Crystal; Symmetry; Case; Functional; Result
PbSi5; Fmm2; -; r2SCAN; "lattice parameter a 3.978 Å; b-axis lattice constant 9.623 Å; c 30.25 Å; crystallographic density Dx 3.988 g/cm^3; nearest-neighbor distance averaged over all atoms 2.407 Å; shortest Pb–neighbor distance in the first coordination shell 2.607 Å"
tetragonal AgCuGeHgS4; I-4, No. 82; -1% axial strain in the [100] direction; r2SCAN; "E_strained − E_unstrained 0.275 meV per atom; stress along the uniaxial loading direction (positive for tension) -0.406 GPa"
orthorhombic aluminum tetraoxycarbide; Cmc21, No. 36; -; M06-HF; calculated minimum direct band gap 10.34 eV
tetragonal Hf2P2PdRu; I-42d, No. 122; -; r2SCAN; mh* (harmonic average over directions) 0.333 m_e